First-principles data

HSE gives Sc<sub>2</sub>S<sub>3</sub> (No. 148) a calculated least direct gap of 2.83 eV and a calculated band gap with spin-orbit coupling of 2.40 eV. When Sc2S3 (Fddd) is measured, the band gap is 2.8 eV. HSE gives BaAgTaS4 (P21/m) a calculated least direct gap of 3.14 eV, a calculated band gap with spin-orbit coupling of 2.93 eV and a calculated least direct gap with spin-orbit coupling of 3.12 eV. HSE predicts that AcCuPu<sub>2</sub>N<sub>4</sub> (No. 63) has a calculated least direct gap of 0.63 eV. r²SCAN+rVV10 gives K2BeTe2 (Ibam) a calculated least direct gap of 2.99 eV and a calculated band gap with spin-orbit coupling of 2.71 eV. HSE predicts that Y<sub>2</sub>BiNpO<sub>8</sub> (No. 65) has a calculated least direct gap of 1.30 eV. HSE predicts that RbAtBr<sub>4</sub> (No. 15) has a calculated least direct gap of 2.81 eV, a calculated band gap with spin-orbit coupling of 2.58 eV and a calculated least direct gap with spin-orbit coupling of 2.65 eV. HSE predicts that Li6HfZr2N6 (P-31m) has a calculated least direct gap of 3.44 eV, a calculated band gap with spin-orbit coupling of 2.78 eV and a calculated least direct gap with spin-orbit coupling of 3.44 eV. HSE gives CaCl2·6H2O (P321) a calculated least direct gap of 6.45 eV and a calculated band gap with spin-orbit coupling of 6.45 eV. r²SCAN+rVV10 predicts that K2AgRhCl6 (P-3m1) has a calculated least direct gap of 1.67 eV. HSE predicts that TlScGeCl<sub>6</sub> (No. 149) has a calculated least direct gap of 4.21 eV, a calculated band gap with spin-orbit coupling of 3.97 eV and a calculated least direct gap with spin-orbit coupling of 4.17 eV. GW (G₀W₀@r²SCAN) gives Ca<sub>3</sub>Ga<sub>3</sub>NbSi<sub>2</sub>O<sub>14</sub> (No. 150) a calculated least direct gap of 6.27 eV, a quasiparticle weight at valence top of 0.77, a quasiparticle weight at conduction bottom of 0.81, a calculated band gap with spin-orbit coupling of 6.21 eV and a calculated least direct gap with spin-orbit coupling of 6.27 eV. HSE gives Cs<sub>2</sub>Cd<sub>2</sub>O<sub>3</sub> (No. 14) a calculated least direct gap of 2.12 eV and a calculated band gap with spin-orbit coupling of 2.11 eV. HSE gives CsTlCoCl<sub>6</sub> (No. 5) a calculated least direct gap of 3.41 eV and a calculated band gap with spin-orbit coupling of 3.41 eV. HSE predicts that SrSn<sub>2</sub>Te<sub>3</sub> (No. 71) has a calculated least direct gap of 1.05 eV, a calculated band gap with spin-orbit coupling of 0.86 eV and a calculated least direct gap with spin-orbit coupling of 0.86 eV. HSE gives Sr<sub>3</sub>Ga<sub>2</sub>As<sub>4</sub> (No. 12) a calculated least direct gap of 0.26 eV, a calculated band gap with spin-orbit coupling of 0.14 eV and a calculated least direct gap with spin-orbit coupling of 0.26 eV. HSE gives Hg<sub>2</sub>TcCl<sub>8</sub> (No. 12) a calculated least direct gap of 2.63 eV. HSE gives Na<sub>2</sub>FeN<sub>2</sub> (No. 72) a calculated least direct gap of 1.66 eV. HSE predicts that BiSbCl6 (P1) has a calculated least direct gap of 3.59 eV, a calculated band gap with spin-orbit coupling of 2.68 eV and a calculated least direct gap with spin-orbit coupling of 2.79 eV. GW (G₀W₀@r²SCAN) gives RbLiZn<sub>2</sub>O<sub>3</sub> (No. 136) a calculated least direct gap of 4.38 eV, a quasiparticle weight at valence top of 0.77, a quasiparticle weight at conduction bottom of 0.83, a calculated band gap with spin-orbit coupling of 4.37 eV and a calculated least direct gap with spin-orbit coupling of 4.37 eV. HSE predicts that AcGeMoO<sub>6</sub> (No. 149) has a calculated least direct gap of 2.06 eV. r²SCAN+rVV10 gives Fr3MnH5 (I4/mcm) a calculated least direct gap of 2.25 eV and a calculated band gap with spin-orbit coupling of 2.24 eV. HSE predicts that RbBBr<sub>4</sub> (No. 31) has a calculated least direct gap of 6.05 eV and a calculated band gap with spin-orbit coupling of 5.85 eV. r²SCAN+U predicts that AcCrGeO<sub>6</sub> (No. 163) has a calculated least direct gap of 0.89 eV and a calculated band gap with spin-orbit coupling of 0.87 eV. HSE predicts that C<sub>11</sub>H<sub>7</sub>ClO<sub>3</sub> (No. 2) has a calculated least direct gap of 3.13 eV and a calculated band gap with spin-orbit coupling of 3.13 eV. HSE predicts that CuPdBr4 (C2/m) has a calculated least direct gap of 1.97 eV. HSE gives LiIn2TiCl6 (P-1) a calculated least direct gap of 2.69 eV. HSE predicts that KLiTiS<sub>3</sub> (No. 15) has a calculated least direct gap of 2.04 eV and a calculated band gap with spin-orbit coupling of 2.04 eV. HSE gives MgV<sub>2</sub>O<sub>4</sub> (No. 88) a calculated least direct gap of 2.97 eV. HSE gives Cs<sub>3</sub>Tb<sub>2</sub>YSe<sub>6</sub> (No. 12) (remark: 4f levels left out) a calculated least direct gap of 3.04 eV. HSE gives Ba(OH)Cl·4H<sub>2</sub>O (No. 2) a calculated least direct gap of 6.44 eV and a calculated band gap with spin-orbit coupling of 6.41 eV. r²SCAN gives YCmS3 (Cmcm) a calculated least direct gap of 1.57 eV. r²SCAN+U+rVV10 predicts that RbFeInCl6 (C2) has a calculated least direct gap of 3.02 eV.